Simulation summary

At the HSE06 level, the (11-20) surface of SrAlSiH (P3m1) (12.6 Å film) shows an electron affinity of 3.17 eV.
According to SevenNet-0 (machine-learned potential), SrBeAsH (P3m1) has a formation energy from the elements of -0.76 eV/atom.
According to PBEsol+SOC, a (110) slab of cubic CoPtSi (F-43m) (3.9-Å-thick slab) has a total magnetic moment per atom of 0.40 μB per atom.
At the r2SCAN level, the (110) surface of AgAl3 (P4/nmm) (10.2 Å film) shows an E_vac − EF of 4.46 eV.
At the MS0 level, DyNbO4 (C2/c) shows a total magnetic moment per atom of 0.83 μB per atom.
At the WC level, a sheet of VCdI4 shows an electron affinity of 4.18 eV.
According to HSE06, a rhodium substitutional on bismuth in tetragonal Bi2O2Te (I4/mmm) (1 of 10 replaced) (remark: doubtful: the run may have ended in a false, metastable or unconverged electronic or spin state) has a DOS near EF (about ±0.4 eV) of 0.206 states/eV per atom, a spin polarisation near the Fermi level of -20.35 %, a cell spin magnetic moment of 1.621 Bohr magnetons and a max. atomic spin moment ms of 0.721 Bohr magnetons.
At the optB88-vdW level, a potassium substitutional on strontium in rhombohedral BaSrZnAl (R3m) (1 of 7 replaced) shows a substitution energy E_sub of 0.69 eV.
According to PBEsol, V substituting for Ge in Cu2ZnGeTe4 (I-4) (1 in 4) has a cell spin magnetic moment of 1.086 Bohr magnetons and a max. atomic spin moment ms of 1.486 Bohr magnetons.
According to HSE06, monoclinic Fe2Ga (P2_1/m) has a DOS near EF (about ±0.4 eV) of 0.268 states/eV per atom, a spin polarisation near the Fermi level of -20.15 % and a max. atomic spin moment ms of 3.001 Bohr magnetons.
According to PBEsol, a (010) slab of monoclinic Mn3ReO6 (P2_1/c) (7.8-Å-thick slab) (remark: not the ground state; doubtful) has an E_vac − EF of 4.20 eV.
At the PBEsol+DMFT level, a beryllium substitutional on cobalt in full-Heusler MnCo2Si (1 of 16 replaced) shows a largest local d moment surviving at long times in the paramagnet of 3.273 Bohr magnetons and a largest instantaneous d-shell magnetic moment of 3.478 Bohr magnetons.
At the PBEsol level, trigonal Rb2RhF6 (P-3m1) shows a formation energy from the elements of -2.23 eV/atom.
According to r2SCAN, a neutral cadmium vacancy in tetragonal Pb2CdSnTe4 (P4mm) (32-atom cell, μi = μi(pure element)) has an E_form of 1.35 eV.
At the PET-OMat-S+D3(BJ) (machine-learned potential) level, tetragonal LiAg2Cl3 (I4/mmm) shows an average volume per atom of 19.8 Å3/atom.
According to r2SCAN, Zn4SSe3 (P-4m2) has a cell length a of 3.959 Å and a cell parameter along the c axis of 11.18 Å.